DFT results

Calculations on the band of the rock of CH3 bonded to Si (mixed with the antisymmetric Si-C stretch of CH3 bonded to Si; the 2nd highest in wavenumber of 3 such; 2 modes per cell) at the reacting site before the step O-SiMe3* + HfCl4 → O-HfCl3* + SiMe3Cl (earlier: SiMe3(NMe2) binds at O-H and loses NMe2 as HNMe2) on α-cristobalite SiO₂(101) slab bearing 4.9 single silanols (≡Si-OH) per square nanometer of surface (1.6 nm² cell) with rev-vdW-DF2 (remark: such values missed their lab check in r2SCAN+rVV10) yield an intensity-weighted band center in the harmonic approximation of 748 1/cm.